Sc5SiSe5 [C2/m, No. 12]; r2SCAN, for the best-conducting or the mean polarisation; ħω_p of the lowest plasmon (most conductive polarisation or polarisation average) 0.90 eV
CaBi2 [Cmcm]; r2SCAN+rVV10, for the best-conducting or the mean polarisation; ħω_p of the lowest plasmon (most conductive polarisation or polarisation average) 12.84 eV
ScCoGa5 [P4/mmm, No. 123]; r2SCAN, for the best-conducting or the mean polarisation (remark: above a zero of ε1 at 1.25 eV that is too damped to count); ħω_p of the lowest plasmon (most conductive polarisation or polarisation average) 15.03 eV
ZrTaC2 [I4_1/amd, No. 141]; r2SCAN, for the best-conducting or the mean polarisation (remark: above a zero of ε1 at 1.85 eV that is too damped to count); ħω_p of the lowest plasmon (most conductive polarisation or polarisation average) 17.41 eV
NdIrSi3 [I4mm, No. 107]; r2SCAN, for the best-conducting or the mean polarisation (remark: above a zero of ε1 at 0.70 eV that is too damped to count); ħω_p of the lowest plasmon (most conductive polarisation or polarisation average) 17.39 eV
Hf3Zn3N [Fd-3m]; r2SCAN, for the best-conducting or the mean polarisation (remark: above a zero of ε1 at 0.50 eV that is too damped to count); ħω_p of the lowest plasmon (most conductive polarisation or polarisation average) 15.54 eV
C15 CaNi2 [Fd-3m]; r2SCAN, for the best-conducting or the mean polarisation (remark: above a zero of ε1 at 0.73 eV that is too damped to count); ħω_p of the lowest plasmon (most conductive polarisation or polarisation average) 9.24 eV
Ta5Ga3B [P6_3/mcm, No. 193]; r2SCAN, for the best-conducting or the mean polarisation (remark: above a zero of ε1 at 1.06 eV that is too damped to count); ħω_p of the lowest plasmon (most conductive polarisation or polarisation average) 19.96 eV
Tb2MnC4 [Ibam, No. 72]; r2SCAN, for the best-conducting or the mean polarisation (remark: above a zero of ε1 at 0.20 eV that is too damped to count); ħω_p of the lowest plasmon (most conductive polarisation or polarisation average) 16.87 eV
Sc4Ni4Ge7 [I4/mmm]; r2SCAN, for the best-conducting or the mean polarisation (remark: above a zero of ε1 at 0.89 eV that is too damped to count); ħω_p of the lowest plasmon (most conductive polarisation or polarisation average) 17.46 eV
Hf4CoGa [P4/nbm, No. 125]; r2SCAN, for the best-conducting or the mean polarisation (remark: above a zero of ε1 at 3.69 eV that is too damped to count); ħω_p of the lowest plasmon (most conductive polarisation or polarisation average) 8.14 eV
NbVCo [Amm2, No. 38]; r2SCAN, for the best-conducting or the mean polarisation; ħω_p of the lowest plasmon (most conductive polarisation or polarisation average) 9.97 eV